{"formula": "Sc4BN5", "sg": "R-3m", "xc": "MACE-MPA-0 (machine-learned potential)", "volume [Å³ per atom]": 10.4}
{"formula": "Ag2CO3", "sg": "C2/m", "case": "at 5 GPa", "xc": "PBE", "remark": "doubtful: the gap is so narrow that the bands may be inverted", "hole mass (harmonic mean over directions) [m_e]": 1.493}
{"formula": "Ti2CN", "sg": "P4/mmm", "case": "uniaxial strain ε = +0.8% along [100]", "xc": "PBEsol", "lowest optical phonon at the zone centre (negative if imaginary) [cm⁻¹]": 295.9}
{"formula": "Tb5NiPb3", "sg": "P63/mcm", "xc": "PBE", "volume [Å³ per atom]": 27.5}
{"formula": "monoclinic copper(II) fluoride", "sg": "P21/c", "case": "uniaxial strain ε = -4.5% along [001]", "xc": "r2SCAN", "remark": "not the ground state", "magnetic moment [μB per atom]": 0.33}
{"formula": "AlInN2", "sg": "P3m1", "xc": "HSE06+D3(BJ)", "calculated smallest direct gap [eV]": 1.730, "lab value": "Al0.5In0.5N (alloy, wurtzite, P63mc): optical gap = 2.56 eV (film, sputtered on sapphire, degenerate n-type 10^20-10^21 cm-3, Burstein-Moss shifted)"}
{"formula": "Tl2ZnTiS4", "sg": "C2/m", "xc": "PBE", "hole mass (harmonic mean over directions) [m_e]": 0.559}
{"formula": "Ti2S3Se", "sg": "P3m1", "xc": "LDA", "density of states within about 0.2 eV of the Fermi level [states/eV per atom]": 0.261}
{"formula": "CdSiSeTe2", "case": "sheet", "xc": "PBE+SOC", "remark": "doubtful", "work function [eV]": 4.63}
{"formula": "MoHfO5", "sg": "Pm", "case": "-3% (001) biaxial strain", "xc": "PBE", "lattice constant a [Å]": 3.857, "lattice constant b [Å]": 3.680, "lattice constant c [Å]": 6.682, "density [g/cm³]": 6.265, "mean distance to the nearest neighbour [Å]": 1.877, "shortest distance from Hf to its first shell of neighbours [Å]": 1.961}
{"formula": "Al3CuPtTi", "sg": "Amm2", "case": "6 GPa", "xc": "PET-MAD-S 1.6 (machine-learned potential)", "volume [Å³ per atom]": 13.9}
{"formula": "TiWSeTe3", "sg": "P3m1", "xc": "PBE", "remark": "doubtful: it includes the strain energy of another functional's geometry", "formation energy [eV per atom]": -0.44}
{"formula": "Al2Sc5N7", "sg": "C2/m", "xc": "WC", "remark": "doubtful: it includes the strain energy of another functional's geometry", "formation energy [eV per atom]": -1.81}
{"formula": "IrOTe", "sg": "P3m1", "xc": "PBEsol", "density [g/cm³]": 11.36, "mean distance to the nearest neighbour [Å]": 2.335, "lattice constant a [Å]": 3.508, "lattice constant c [Å]": 4.608, "mean distance from the Ir site to its 6 nearest neighbours [Å]": 2.387}
{"formula": "Sn2CaSrO6", "sg": "Imm2", "xc": "HSE06", "calculated band gap [eV]": 3.65}
{"formula": "TaAlCa2O6", "sg": "P4/mmm", "xc": "GW (G₀W₀@PBE)", "calculated band gap [eV]": 3.30}
{"formula": "InAlAsSb", "sg": "Pm", "case": "+1.5% uniaxial strain along [100]", "xc": "PBEsol", "calculated band gap [eV]": 0.00}
{"formula": "Cd3HgZn2Te6", "sg": "P3m1", "xc": "HSE06@PBE", "calculated band gap [eV]": 0.96}
{"formula": "SnSiGe", "sg": "Cm", "case": "-0.8% (100) biaxial strain", "xc": "GFN1-xTB (tight binding)", "energy relative to the unstrained cell [meV/atom]": 1.240, "mean in-plane stress, positive in tension [GPa]": -0.976}
{"formula": "lithium aluminum disulfide", "sg": "R3m", "xc": "PBE", "volume [Å³ per atom]": 20.1}
{"formula": "Ti2CaBaO6", "sg": "P4/mmm", "case": "uniaxial ε_[110] = +1%, ε⊥ = 0", "xc": "r2SCAN", "remark": "doubtful", "hole mass (harmonic mean over directions) [m_e]": 1.221}
{"formula": "Ta2SnNiO8", "sg": "C2/m", "xc": "LDA", "formation energy [eV per atom]": -2.30}
{"formula": "CdSrF4", "sg": "P4/mmm", "xc": "PBEsol", "remark": "doubtful", "hole mass (harmonic mean over directions) [m_e]": 1.918}
{"formula": "As2Te2Se", "case": "sheet", "xc": "PBEsol", "mean distance to the nearest neighbour [Å]": 2.619, "height between the outermost atoms [Å]": 6.078, "lattice constant a [Å]": 3.904, "lattice constant b [Å]": 9.443, "mean distance from the As site to its first shell of neighbours [Å]": 2.792}